H$_3$PO$_4$-assisted aqueous Si–N bond hydrolysis at Si(NH$_2$)$_2$-NH in the cyclic silicon nitride cluster model Si(NH$_2$)$_2$NH(SiH$_2$NH)$_2$ (3 further explicit waters, etchant at 1 mol/L, associative path) was studied in r²SCAN-D4/SMD//B3LYP-D4 (remark: this method missed its lab check; the change with temperature is unreliable; another path, with a much lower barrier, may be taken instead; ωB97M-V's Si-N barriers are far below those from measured etch rates), where its log10 of the Eyring rate per bond in s⁻¹ (80 °C, 1 mol/L of etchant) equals 6.0 and its log10 of the Eyring rate per bond in s⁻¹ (160 °C, 1 mol/L of etchant) equals 6.6. Within rev-vdW-DF2, Ir_6 on clean GaN(10$\bar{1}$0) (lowest form found, unreacted with the surface) (remark: the same calculation in r2SCAN+rVV10 missed its lab check; a larger cell may hold a lower, longer shape; rests on an intact structure that is metastable against reacting with the surface; the flat form isn't level) is found to have a binding energy per atom against isolated adatoms (positive if bound) of 1.90 eV, an energy to detach one atom as an isolated adatom of 3.14 eV, an energy per atom relative to the bulk metal of 1.85 eV, a binding energy per atom against free atoms (positive if bound) of 5.86 eV, an energy to split into adsorbed clusters of 4 and 2 atoms of 3.21 eV and an energy to split into adsorbed clusters of 3 and 3 atoms of 2.66 eV.